{"formula": "BaLaTi2O5", "sg": "P4/mmm, No. 123", "case": "Hf_Ba, 1 out of 4", "xc": "r²SCAN+D3(BJ)+SOC", "ΔE_sub [eV]": 4.48}